Computed values

Calculations on the etch step (*Si)SiF3 + HF(g) + H2O(g) → *SiH + H2O(g) + SiF4(g) (HF breaking the last Si-Si back bond, with H2O as the proton's relay; once the site has reacted with 2 HF) on Si(111), with one H on each top Si atom (1.15 nm² cell) with transition-state theory on HSE06-D3(BJ)//r2SCAN+rVV10 (remark: r2SCAN+rVV10 missed its lab check on barriers; a lower path may exist) yield a log10 of the rate constant (s⁻¹) from the adsorbed state at 25 °C of -7.1, a log10 of the rate constant (s⁻¹) from the adsorbed state at 250 °C of 1.3 and a log10 of the rate constant (s⁻¹) from the adsorbed state at 600 °C of 5.7. Calculations on the reaction CH3* + H* → CH4(g) (recombinative desorption) at the two atoms of the upper terrace's last dimer (Si-CH3 and Ge-H) on stepped Si(001)-(2×1) (rebonded SB steps, otherwise clean) (lateral cell area of 4.73 nm²) with transition-state theory on rev-vdW-DF2//r2SCAN+rVV10 (remark: r2SCAN+rVV10 missed its lab check on barriers; a structure isn't fully relaxed; the steps were kept buckled, though a level form with spins is lower in some methods) yield a log10[k(400 °C)/s⁻¹] of -3.1, a log10[k(600 °C)/s⁻¹] of 0.7, a log10[k(800 °C)/s⁻¹] of 3.1 and a log10[k(1000 °C)/s⁻¹] of 4.8. Calculations on the etch step (*O)3SiF + HF(g) + H2O(g) → (*O)2SiF2 + *OH + H2O(g) (HF breaking the Si-O back bond, with H2O as the proton's relay) on amorphous SiO2 with 4.1 OH per nm² (at a site where one Si atom starts bonded to F at 1.58, O at 1.60, O at 1.61, O at 1.63 Å, 1.45 nm² cell) with transition-state theory on rev-vdW-DF2//r2SCAN+rVV10 (remark: r2SCAN+rVV10 missed its lab check on barriers; one patch of a glass that a learned potential made; one site of one small amorphous model; the reference surface relaxed to a lower form; the surface is metastable, as it has a lower form) yield a log10 of the rate constant (s⁻¹) from the adsorbed state at 25 °C of -1.8, a log10 of the rate constant (s⁻¹) from the adsorbed state at 250 °C of 3.7 and a log10 of the rate constant (s⁻¹) from the adsorbed state at 600 °C of 6.6. Calculations on the reaction SiH3* → SiH2* + H* (decomposition of an adsorbed fragment; the group's H moves to a surface C atom that is bonded to its site) at two bonded surface atoms (Si-SiH3 and bare C) on otherwise H-covered 4H-SiC(11-20) (lateral cell area of 1.07 nm²) with transition-state theory on RPBE//r2SCAN+rVV10 (remark: r2SCAN+rVV10 missed its lab check on barriers) yield a log10[k(1100 °C)/s⁻¹] of 9.0, a log10[k(1350 °C)/s⁻¹] of 9.6 and a log10[k(1600 °C)/s⁻¹] of 10.1.